When Sn-substituted InSb (F-43m, 3.12% Sn occupancy on the In site, 4.5×10²⁰ cm⁻³) (ordered neutral dopants, r2SCAN+rVV10 lattice parameters of the pristine host, spin-orbit coupling neglected) is calculated with HSE06 on r²SCAN geometries (remark: this method missed its lab check; the Fermi level is uncertain; the sampled k-points may miss some valleys), the Fermi level above the valence band edge is 1.241 eV and the rise of the absorption edge is 0.991 eV.
We ran r²SCAN-D4//ωB97X-D3(BJ) on the product complex of the gas-phase protolysis Mo(CH2CHCH2)4 + HI → Mo(CH2CHCH2)3I + CH3CHCH2 (singlet) (remark: not checked against measurements) and found that its enthalpy at 298 K relative to the separated reactants is -90.9 kJ/mol.